Computed values

compound  space group  theory  result
C6H14N2O2Si  P-1  r2SCAN+rVV10  electrons per atom (filled shells, C 2p) 2.9; band centre from the valence band top (filled shells, C 2p) -4.27 eV; electrons per atom (filled shells, O 2p) 4.6; band centre from the valence band top (filled shells, O 2p) -3.67 eV
sodium thallium manganese chloride (NaTl3MnCl6)  R-3c, rhombohedral  r2SCAN+U+rVV10  electrons per atom (filled shells, Tl 6s) 1.9; band centre from the valence band top (filled shells, Tl 6s) -3.17 eV; electrons per atom (filled shells, Tl 6p) 0.8; electrons per atom (filled shells, Mn 3d) 5.2; band centre from the valence band top (filled shells, Mn 3d) -2.78 eV; electrons per atom (filled shells, Cl 3p) 5.6
strontium calcium lead selenide (SrCa2PbSe4)  P2/m, monoclinic  r2SCAN+rVV10  electrons per atom (filled shells, Pb 6s) 2.0; band centre from the valence band top (filled shells, Pb 6s) -6.80 eV; electrons per atom (filled shells, Pb 6p) 1.6; electrons per atom (filled shells, Se 4p) 5.2; band centre from the valence band top (filled shells, Se 4p) -1.68 eV
La-Rh-Ir compound LaRhIr  Imma, orthorhombic  r²SCAN  electrons per atom (filled shells, Ir 5d) 7.9; band centre from the Fermi level (filled shells, Ir 5d) -2.61 eV
Zn-Ga-Al compound Zn9GaAl2  P4/mmm, tetragonal  r²SCAN  electrons per atom (filled shells, Zn 3d) 10; band centre from the Fermi level (filled shells, Zn 3d) -7.92 eV; electrons per atom (filled shells, Ga 4s) 1.7; band centre from the Fermi level (filled shells, Ga 4s) -6.54 eV; electrons per atom (filled shells, Ga 4p) 3.3; band centre from the Fermi level (filled shells, Ga 4p) -4.05 eV
RbK(BF4)2  R-3m, rhombohedral  r²SCAN  electrons per atom (filled shells, F 2p) 5.6; band centre from the valence band top (filled shells, F 2p) -1.71 eV
C16H8N4O4  P-1, triclinic  r2SCAN+rVV10  electrons per atom (filled shells, C 2p) 2.5; band centre from the valence band top (filled shells, C 2p) -5.28 eV; electrons per atom (filled shells, H 1s) 0.6; band centre from the valence band top (filled shells, H 1s) -6.24 eV; electrons per atom (filled shells, O 2p) 4.7; band centre from the valence band top (filled shells, O 2p) -3.10 eV
C12H14Cl2N2  Pnnm  r2SCAN+rVV10  electrons per atom (filled shells, C 2p) 2.8; band centre from the valence band top (filled shells, C 2p) -5.19 eV; electrons per atom (filled shells, H 1s) 0.7; band centre from the valence band top (filled shells, H 1s) -5.67 eV; electrons per atom (filled shells, N 2p) 2.7; band centre from the valence band top (filled shells, N 2p) -6.13 eV